formula & space group & case & functional & remark & work function [eV] \\
\hline
ordered ScPtGa$_{1.5}$Al$_{0.5}$ & Cm & (010) surface, thickness t = 6.3 Å & hybrid DFT (HSE06) & - & 4.39 \\
Pt8Al & - & (100) film, about 8 Å thick ({110} on the underlying cubic axes), with Pd for the outermost Pt & DFT (PBEsol) & - & 4.84 \\
MnAuAg & I4mm & (110) surface, 7.1 Å film & r²SCAN+rVV10 & doubtful & 4.52 \\
Ni1 Sb1 Ti1 & F$\bar{4}$3m & (110) surface, thickness t = 10.4 Å & hybrid DFT (HSE06) & - & 4.46 \\
Ir4 Ru1 Y5 & P4/mmm & (101) surface, thickness t = 13.3 Å & DFT (r2SCAN) & - & 3.44 \\
Au2 Pd1 Ti1 & Pmmn & (001) surface, thickness t = 9.9 Å & rev-vdW-DF2 & - & 5.00 \\
Fe2 Ni6 Pd1 & - & slab model of the (001) surface, slab thickness of about 7 Å, surface indexed in the ordered cell & DFT (PBEsol) & - & 4.57 \\
Pd2 Se6 Te1 & P$\bar{3}$1m & (0001) surface, thickness t = 19.4 Å & hybrid DFT (HSE06) & doubtful: this k-mesh is coarse for a metal & 5.17 \\
Au2 Ga2 Sn1 Sr1 & P$\bar{3}$m1 & (11$\bar{2}$0) surface, thickness t = 6.8 Å & r²SCAN+SOC & - & 3.73 \\
Au2 In1 Sr1 & P6$_{3}$/mmc & (10$\bar{1}$0) surface, thickness t = 8.3 Å & r²SCAN+SOC & - & 3.39 \\
Cr1 Ru2 & P6$_{3}$/mmc & (10$\bar{1}$0) surface, thickness t = 7.1 Å & DFT-LDA & - & 4.32 \\
Mn3 Rh1 & Pm$\bar{3}$m & (111) surface, thickness t = 8.2 Å & DFT (PBEsol) & - & 5.10 \\
Ag6 Ba2 La1 & - & slab model of the (10$\bar{1}$0) surface, ~7 Å slab cut parallel to the {11-20} planes of the hexagonal parent structure & HISS & - & 2.81 \\
Ba2IrO4 & I4/mmm & (100) surface, 10.0 Å film & DFT (r2SCAN) & - & 3.17 \\
Al3 Ga1 N3 Sb1 & P3m1 & two-dimensional crystal, 1-layer-thick film & HISS+SOC & doubtful & 4.83 \\
Ga2 In3 Mg4 & C2/m & (110) surface, thickness t = 8.0 Å & vdW-DF-C09 & doubtful: the cells may differ in a second way, such as a distortion that only some of them made, so their differences needn't come from the stated change & 3.81 \\
Cl4 Na1 O1 Os1 & C2/m & two-dimensional crystal, 2L & v2-sregTM & - & 7.04 \\
Au1 Ir1 Sn4 & - & slab model of the (101) surface, film thickness ~11 Å, {111}-oriented with respect to the parent cubic axes, Ge in place of the outermost Sn & DFT (PBEsol) & - & 4.51 \\
Al5 Ni3 Ru2 & Cmmm & (100) surface, thickness t = 8.1 Å & GAM & - & 4.71 \\
Pt2 Ta1 & Pnma & (001) surface, thickness t = 17.0 Å & r²SCAN+D3(BJ) & - & 4.15 \\
Cu2 Mg1 Zn4 & R$\bar{3}$m & (0001) surface, thickness t = 6.2 Å & DFT (PBEsol) & - & 4.30 \\
Co1 Ru4 & - & slab model of the (0001) surface, t$_{film}$ ≈ 11 Å, surface ∥ parent {111}_cubic & DFT-LDA & - & 5.23 \\
Cr3 Mn4 & I4/mmm & (001) surface, thickness t = 9.7 Å & v2-sregTM & - & 4.24 \\
Nb1 Ti1 V1 & P4/nmm & (110) surface, thickness t = 8.9 Å & r²SCAN+rVV10 & - & 4.69 \\
LaScPd2Ga2 & - & (10-10) film, about 12 Å thick, with In for the outermost Ga & optPBE-vdW & - & 4.47 \\
Rh2Sb & Pnma & (100) surface, 11.4 Å film & hybrid DFT (HSE06) & - & 4.46 \\
Ge4 Ir2 Ni1 & - & slab model of the (001) surface, around 11 Å in thickness, indices relative to the ordered structure's axes, outermost Ir exchanged for Co & DFT-LDA & - & 4.81 \\
Fe5 O8 & C2/m & (110) surface, thickness t = 14.3 Å & DFT (r2SCAN) & - & 5.69 \\
Ni4 Sn2 Sr1 & I4/mcm & (101) surface, thickness t = 8.2 Å & DFT (PBEsol) & - & 3.77 \\
Ru5 Sc4 Zr1 & P4/mmm & (110) surface, thickness t = 6.8 Å & DFT-LDA & - & 4.06 \\
Al1 C1 Y1 & Cmcm & (110) surface, thickness t = 13.0 Å & DFT (PBEsol) & - & 3.34 \\
Ni3 Sn2 & R$\bar{3}$m & (10$\bar{1}$1) surface, thickness t = 4.4 Å & HISS & - & 4.57 \\